First-principles data

compound  case  functional  remark  result
film of K3OI(100) on Ca4Bi2O(001)  -  r2SCAN+rVV10 with HSE06 band edges  -  valence offset (film less substrate) -2.91 eV; conduction offset (film less substrate) -1.48 eV
P-6m2 MoP(0001) on R3m MoS2(0001)  -  r2SCAN+rVV10 with HSE06 band edges  this method failed a lab check: a barrier's change between two metals on one substrate  electron barrier 0.51 eV; hole barrier 0.90 eV
a-Nb0.8Pr0.2O2.3/GaN  -  dielectric-dependent PBE0  a learned potential made the glass; 4f levels left out  theoretical insulator gap 5.361 eV
ZnO(000-1) with a LuB2 overlayer  -  r2SCAN with HSE06 band edges  this method failed its lab check  electron barrier -0.48 eV; hole barrier 2.98 eV
β-(AlxIn1−x)2O3 (x = 0.75)/β-(AlxGa1−x)2O3 (x = 0.375) heterojunction on β-Ga2O3(001)  -  a dielectric-dependent hybrid + SOC  -  electron barrier from the first layer into the second -0.197 eV; theoretical first layer's gap 6.107 eV; theoretical second layer's gap 5.714 eV
a-HfO2–crystalline Cr3Ir interface  -  r2SCAN  a learned potential made the glass; this method failed its lab check  effective work function 4.223 eV
ScGa on ZnO(0001)  -  r2SCAN  -  interface energy -5.42 J/m²
film of Ta2GaC(0001) on Ni3S2(10-11)  -  r2SCAN+rVV10  -  work of separation 3.53 J/m²; shortest distance across 2.39 Å; contact potential 0.41 eV
film of LaCu2(10-10) on PbZrO3(100)  -  r2SCAN+rVV10 with HSE06 band edges  this method failed a lab check: a barrier's change between two metals on one substrate  electron barrier 0.74 eV; hole barrier 2.79 eV
film of YN(100) on cubic CdS(110)  -  r2SCAN+rVV10 with HSE06 band edges  -  valence offset (film less substrate) 0.97 eV; conduction offset (film less substrate) -0.08 eV
film of tetragonal ZrO2(001) on HfGeO4(001)  -  r2SCAN+rVV10  -  work of separation 2.92 J/m²; shortest distance across 2.14 Å; interface dipole 0.33 eV
Al0.25Ga0.75As0.125P0.875/AlP on Al0.6875Ga0.3125P(110)  -  HSE06 + SOC  -  electron barrier from the first layer into the second -0.457 eV; hole barrier from the first layer into the second 0.562 eV; theoretical first layer's gap 2.133 eV; theoretical second layer's gap 2.238 eV
Sb substituting for Si at the CoSi2(110)/Si(110) interface  1.59×10¹⁴ atoms/cm²  HSE06  the contact is strongly strained; an idealized interface; the same calculation in r2SCAN failed its lab check  energy relative to the main interface site (in place of Si, in the interior of Si) 0.75 eV; energy relative to the main interface site (in place of Si, in the third atomic layer of Si) 0.43 eV; energy relative to the main interface site (in place of Si, in the first atomic layer of Si) 0.00 eV; energy relative to the main interface site (in place of Si, in the interior of CoSi2) 0.84 eV
MgS1−xSex (x = 0.125)/In0.0625Al0.625Ga0.3125As0.9375Sb0.0625 heterojunction on Ge(110)  -  HSE06 + SOC  this method failed a lab check: barrier for electrons  electron barrier from the first layer into the second -0.126 eV
film of Pd(001) on WO3(−101)  -  r2SCAN+rVV10  -  spacing 1.71 Å
a-La0.9B0.1O1.5/GaN  -  dielectric-dependent PBE0  a learned potential made the glass  theoretical insulator gap 5.141 eV